compound & system & theory & remark & result \\
\hline
the reaction Ru(PhEt)(chd)* → Ru(chd)* + PhEt* on Ru(0001) & PhEt: ethylbenzene, chd: 1,3-cyclohexadiene & optB88-vdW//rev-vdW-DF2 & the same calculation in rev-vdW-DF2 missed its lab check; the path may rise further; only an estimate, as no saddle converged & activation barrier from the adsorbed reactant 1.35 eV; energy of the transition state relative to the gas-phase reactant -0.49 eV \\
the reaction BHF2* → BHF* + F* on Mo(110) & - & optB88-vdW//rev-vdW-DF2 & the same calculation in rev-vdW-DF2 missed its lab check & activation barrier from the adsorbed reactant 0.30 eV; energy of the transition state relative to the gas-phase reactant -0.82 eV \\
dissociation step *Rh(CH₂CHCH₂)₃ → *Rh(CH₂CHCH₂)₂ + *CH₂CHCH₂ on H/Rh(111) with 12.7 H atoms per nm² already on the surface & in-plane cell area 1.57 nm² & rev-vdW-DF2 & this method missed its lab check on clean surfaces' barriers; DFT didn't follow the whole path & activation barrier from the adsorbed reactant 0.24 eV \\
CH₃NCH(a) → CH₃N(a) + CH(a), CoAl(110), Al/Co termination & - & optB88-vdW//rev-vdW-DF2 & the same calculation in rev-vdW-DF2 missed its lab check & activation barrier from the adsorbed reactant 1.08 eV \\
the reaction cyclo[CH(SiCl)CHCHCHCH]* → cyclo[CH(Si)CHCHCHCH]* + Cl* on Si-terminated hexagonal MoSi2(10-11) & - & RPBE//rev-vdW-DF2 & - & activation barrier from the adsorbed reactant 0.33 eV \\
reaction Ir(EtCp)(cod)* → Ir(cod)* + (EtCp)* on Ir(211) & cod: 1,5-cyclooctadiene & optB88-vdW//rev-vdW-DF2 & the same calculation in rev-vdW-DF2 missed its lab check & activation barrier from the adsorbed reactant 0.53 eV; energy of the transition state relative to the gas-phase reactant -3.63 eV \\
reaction Ti(CH3CH(CH3)O)2* → Ti(CH3CH(CH3)O)(CH3C(CH3)O)* + H* on Si-terminated C54-TiSi2(111) & - & optB88-vdW//rev-vdW-DF2 & the same calculation in rev-vdW-DF2 missed its lab check; the barrier may be too low, as DFT didn't follow the whole path & activation barrier from the adsorbed reactant 1.29 eV \\